DFT results

We ran optB86b-vdW on a bilayer of PtSSe (Se-Pt-S from the bottom) on GaS in AbbA CbA stacking (sites lettered from the bottom, anions in capitals, strained to a common lattice) (remark: not checked against measurements) and found that its electrostatic potential step Δφ across the slab (vacuum above minus below) is -847.3 mV, its frequency of the shearing vibration between rigid layers is 15.6 cm^-1 and its wavenumber of the rigid-layer breathing mode is 25.4 cm^-1.
We ran HSE06-D3(BJ) on r²SCAN+rVV10 geometries on the In2S3/In2S3 bilayer with α-In2Se3-type layers, octahedral sides outward and stacking sequence AcBbA BcCaB (εxx = εyy = +2%, atomic planes listed from the bottom, A/B/C for anions and a/b/c for cations) (remark: not checked against measurements; a layer's own planes slip at some shifts, so it may keep its form only by symmetry) and found that its electrostatic potential step Δφ across the slab (vacuum above minus below) is 41.9 mV.